Simulation summary

Task: estimate the r²SCAN result for Ba3SiO5 (I4/mcm) (gap: HSE06, wavelength: 589, thickness: 500).
Answer: calculated EP at the smallest direct gap 0.00 eV

Task: estimate the r²SCAN+U+rVV10 result for Ni₂Mn₃O₈ (P6₃mc, No. 186).
Answer: ρ_calc 5.23 g/cc and E_compound − E_competing phases 64 meV atom⁻¹

Q: What does r²SCAN+rVV10 give for PdGe₂ (Pnnm, No. 58)?
A: The spectral width of the hyperbolic region is 0.00 eV, the chroma in the L*a*b* color space is 4, the L* is 78, the a* (+ red, − green) is -2, the b* (yellowness/blueness) is -4 and the minimum plasma energy over polarizations is 4.49 eV.

Task: estimate the r²SCAN+U result for Mn7SiO12 (I41/acd).
Answer: stabilisation of the most favourable collinear or non-collinear magnetic structure with respect to FM 0.0 meV per magnetic atom